A Pd-for-Hf substitution (Pd$_\text{Hf}$) in m-hafnium dioxide (charge -3, spin 1/2, about C1 symmetry, nucleus: Hf with 7 O at 1.95 to 2.29 Å, 3.67 Å from the atom with the most spin) was studied in r2SCAN on HSE06 geometries (remark: hardly checked against measurements for such a metal; the isotropic part lacks core polarization), where its Hf-177 isotropic HFCC equals 4.60 MHz and its dipolar ¹⁷⁷Hf hyperfine coupling constant T (A∥ = a$_{iso}$ + 2T) equals -0.41 MHz. an interstitial H atom near the interface of HfO$_2$ with GaN(0001) (4.6 Å into amorphous HfO$_2$ from interface 2 (N face, (000$\bar{1}$), of GaN against HfO$_2$), bonded to 1 O at charge +1 and to 3 Hf at charge -1, E$_F$ at the GaN VBM, vs. H$_2$ molecules) was studied in HSE06 hybrid DFT (remark: one site in one model; the H stays a proton, with its electrons on the stack's own atoms; not converged with the cell's size; not checked against measurements), where its ΔH$_f$ (q = 0) equals 1.21 eV. The reaction 1/2 O2(g) → O(surface) on O/Rh(111) with 12.1 O atoms nm⁻² adsorbed on the originally clean surface (simulation cell with a 0.75 nm² cross-section parallel to the surface) was studied in r2SCAN+rVV10 (remark: this method missed its lab check; a rebuilt layer, which a real surface needn't reach; r2SCAN+rVV10's magnetism here may be an artefact), where its mean energy change of the reaction on going from zero to this coverage equals -1.76 eV and its mean reaction energy between 8.0 nm⁻² and this coverage equals -1.28 eV. Within HISS, the H-W pair (H$_\text{i}$–W$_\text{Hf}$) in ordered Hf$_{0.5}$Zr$_{0.5}$O$_2$ (Pc) (net spin moment: 1 μB for charge -2, 0 μB for charge -3, metastable defect configuration for charge -3) (remark: such values missed their lab check) is found to have an E$_{rel}$ (q = -2, from the q = -3 geometry) of 0.87 eV, a Huang–Rhys factor in charge state -2, starting from the geometry of charge state -3 of 24, an energy of the effective phonon mode at charge -2, 1D configuration coordinate for the -2/-3 transition of 28 meV, an E$_{rel}$ (q = -3, from the q = -2 geometry) of 0.79 eV, a Huang–Rhys factor in charge state -3, starting from the geometry of charge state -2 of 22 and an energy of the effective phonon mode at charge -3, 1D configuration coordinate for the -2/-3 transition of 27 meV. Re on Ti's site in RuTi (Pm-3m) was studied in PBEsol on r2SCAN geometries (remark: not checked against measurements; may not be converged with the cell's size), where its solution energy of Re relative to bulk Re and bulk Ti equals 2.39 eV. Within HSE06 hybrid DFT, a Ru interstitial (Ru$_\text{i}$) in ordered Mg$_{0.125}$Zn$_{0.875}$Se (F$\bar{4}$3m) (ordered structure, atoms exchanged with the bulk elements) (remark: a lower state may be missing; a hybrid suits this metal reservoir poorly; not checked against measurements) is found to have an E$_{form}$ (E$_F$ at midgap) of 2.71 eV, a defect charge state q (E$_F$ at midgap) of 1 e, an energy of formation for net charge +2 with the electron chemical potential at the VBM of 0.50 eV, an energy of formation for net charge +1 with the electron chemical potential at the VBM of 1.46 eV and an energy of formation for net charge 0 with the electron chemical potential at the VBM of 3.18 eV. A Ga atom (neighbours O at 1.80, 1.82, 1.86 and 1.89 Å; nearest metal Zn at 2.90 Å; 3.65 Å from the defect) at interstitial H (charge +1; as a hydroxyl; nearest metals Ga at 2.6 Å, In at 2.7 Å, In at 2.7 Å, Ga at 3.0 Å and Zn at 3.4 Å) in amorphous InGaZnO$_4$ was studied in r2SCAN meta-GGA (remark: not checked against measurements; a learned potential made the glass; includes a lasting rearrangement of the glass; without the cell's charged background, about 0.2 eV higher per unit of positive charge; with the core hole its sign may differ), where its initial-state Ga 1s core-level shift (CLS) from the mean Ga binding energy in the defect-free film equals -0.15 eV and its initial-state gallium 1s core-electron binding energy minus that of the same atom without the defect equals -0.33 eV. a near-interface Ge dangling bond backed by three Ge, GeO$_2$ on Ge(001) (1.5 Å into the Ge from interface 2, total charge -1, reaction: Ge-H → bare Ge + H in a nearby bond) was studied in HISS (remark: one path at one site in one model; the bonds that change differ from those named; not checked against measurements), where its energy of the transition state relative to the neutral passivated site alone and an electron at the conduction edge of Ge equals 1.89 eV.